Simulation summary

| Formula | Symmetry | Theory | Calculated VBM–CBM gap [eV] |
|---|---|---|---|
| B2 CuTi | Pm-3m | PBEsol | 0.0 |
| Hf2WSi3C6 | P3m1 | HSE06 | 0.0 |